Compound, System, Functional, Remark, Result
Pt_2 on monolayer h-BN, "lowest-energy geometry found, no chemical reaction with the support", PBEsol, the same calculation in r2SCAN+rVV10 missed its lab check, per-atom dissociation energy of the supported cluster into isolated adatoms 0.64 eV; energy cost of splitting off one atom as an isolated adatom 1.28 eV; formation energy per atom relative to the bulk metal 3.68 eV
CH₃CH₂CH₂_ads → CH₃CHCH₂_ads + H_ads on silicon-terminated NiSi₂(111), -, r2SCAN+rVV10//rev-vdW-DF2, not checked against measurements, ΔrE for separately adsorbed species 0.50 eV